Simulation summary

According to WC, Hf3V2CN4 (space group R-3m) has a density of states within about 0.2 eV of the Fermi energy of 0.456 states/eV per atom.

According to revPBE, NbWAsP3 (space group Cm, monoclinic) (external pressure of 8 GPa) has a density of states within about 0.2 eV of the Fermi energy of 0.374 states/eV per atom.

At the PBEsol level, AgPd2Sn (space group R3m, rhombohedral) shows a density of states within about 0.2 eV of the Fermi energy of 0.347 states/eV per atom.

At the WC level, TaMoCo3Ni3 (space group Pm, monoclinic) shows a density of states within about 0.2 eV of the Fermi energy of 0.721 states/eV per atom.

According to PBE+D3, Ba2CuTlO5 (Tl-1201) (biaxially strained by +1% in the (001) plane) (remark: doubtful) has a density of states within about 0.2 eV of the Fermi energy of 0.592 states/eV per atom.

At the PBEsol level, rutile VO2 (space group P42/mnm) shows a density of states within about 0.2 eV of the Fermi energy of 0.507 states/eV per atom, a spin polarisation near the Fermi level of 82.89 % and a maximum local spin moment of 1.016 μ_B.

According to LDA (VWN), Au3CuSn4 (space group P2/m, monoclinic) has a density of states within about 0.2 eV of the Fermi energy of 0.332 states/eV per atom.

According to AM05, cuprostibite (Cu2Sb) (uniaxial [110] strain of -1%) has a density of states within about 0.2 eV of the Fermi energy of 0.283 states/eV per atom, a strain energy Es of 0.527 meV per atom and a uniaxial tensile stress (negative in compression) of -0.994 GPa.

At the LDA level, Ge3C (space group P2/m, monoclinic) ((001) biaxial strain, ε∥ = +2.4%, ε⊥ = 0) shows a density of states within about 0.2 eV of the Fermi energy of 0.145 states/eV per atom.

According to LDA, MgInB2C2 (space group Pmm2, orthorhombic) has a density of states within about 0.2 eV of the Fermi energy of 0.178 states/eV per atom.

According to LAK, SrGaAl2As (space group P3m1) has a density of states within about 0.2 eV of the Fermi energy of 0.165 states/eV per atom.

According to PBE, TiMoN2 (space group P-6m2, hexagonal) has a density of states within about 0.2 eV of the Fermi energy of 0.446 states/eV per atom and a ⟨vF⟩ of 4.178 10⁵ m/s.

According to PBE, zinc-blende TaN (space group F-43m, cubic) has a density of states within about 0.2 eV of the Fermi energy of 0.627 states/eV per atom and a ⟨vF⟩ of 4.031 10⁵ m/s.

According to PBEsol, ZrRu2Nb2N5 (space group Imm2, orthorhombic) (external pressure of 5 GPa) has a density of states within about 0.2 eV of the Fermi energy of 0.508 states/eV per atom.

According to PBE, IrCoNi2Si4 (space group Pm, monoclinic) has a density of states within about 0.2 eV of the Fermi energy of 0.347 states/eV per atom.

According to LDA, hexagonal close-packed Ru (external pressure of 6 GPa) has a density of states within about 0.2 eV of the Fermi energy of 0.747 states/eV per atom and a ⟨vF⟩ of 6.962 10⁵ m/s.

According to r2SCAN, GaB2N2As (space group P3m1) (at 10 GPa) has a density of states within about 0.2 eV of the Fermi energy of 0.018 states/eV per atom.

According to SCAN, CdCu3S2Se2 (space group P3m1) has a density of states within about 0.2 eV of the Fermi energy of 0.730 states/eV per atom.

According to AM05, ThNi2 (space group Fd-3m) has a density of states within about 0.2 eV of the Fermi energy of 0.966 states/eV per atom, a G_VRH of 48.55 GPa, a Young's modulus E in the Hill approximation of 131.0 GPa, a stiffness matrix element C11 of 195.3 GPa, a stiffness matrix element C12 of 119.1 GPa and a stiffness matrix element C44 of 57.07 GPa.

According to LDA, CrMnAs2 (space group Pnnm) has a density of states within about 0.2 eV of the Fermi energy of 0.741 states/eV per atom, a spin polarisation near the Fermi level of -2.96 % and a maximum local spin moment of 2.245 μ_B.

According to LDA (VWN), HfNb2CN2 (space group P-3m1, trigonal) has a density of states within about 0.2 eV of the Fermi energy of 0.365 states/eV per atom.

At the PBE level, PtCoNiSi6 (space group Imm2, orthorhombic) shows a density of states within about 0.2 eV of the Fermi energy of 0.167 states/eV per atom.

At the PBE level, IrCuAl2 (space group P4/mmm) shows a density of states within about 0.2 eV of the Fermi energy of 0.283 states/eV per atom and a ⟨vF⟩ of 6.654 10⁵ m/s.

At the PBEsol level, SrCaNb2O6 (space group P4/mmm) shows a density of states within about 0.2 eV of the Fermi energy of 0.232 states/eV per atom.

At the r2SCAN level, Zn3SSeTe (space group P3m1, trigonal) shows a density of states within about 0.2 eV of the Fermi energy of 0.187 states/eV per atom.

At the SCAN level, FeCoSi4 (space group R-3m) (-1.2% uniaxial strain along [1-100]) shows a density of states within about 0.2 eV of the Fermi energy of 0.562 states/eV per atom.

According to PBE, Ru2NiGe2Si (space group P3m1, trigonal) (external pressure of 9 GPa) has a density of states within about 0.2 eV of the Fermi energy of 0.949 states/eV per atom.

At the PBEsol level, MoNiSi (space group F-43m, cubic) shows a density of states within about 0.2 eV of the Fermi energy of 1.119 states/eV per atom, a ⟨vF⟩ of 2.006 10⁵ m/s, a spin polarisation near the Fermi level of 18.99 % and a maximum local spin moment of 0.756 μ_B.

According to LDA, SnGe2 (space group C2/m, monoclinic) (biaxially strained by +2% in the (001) plane) has a density of states within about 0.2 eV of the Fermi energy of 0.074 states/eV per atom.

At the PBE level, ZnCo2Ge (space group Fm-3m, cubic) shows a density of states within about 0.2 eV of the Fermi energy of 0.655 states/eV per atom, a ⟨vF⟩ of 2.596 10⁵ m/s and a maximum local spin moment of 0.062 μ_B.

According to LDA, Zr3CN (space group R-3, rhombohedral) has a density of states within about 0.2 eV of the Fermi energy of 0.741 states/eV per atom.

According to r2SCAN, RuCoNiSi6 (space group P3m1, trigonal) has a density of states within about 0.2 eV of the Fermi energy of 0.329 states/eV per atom.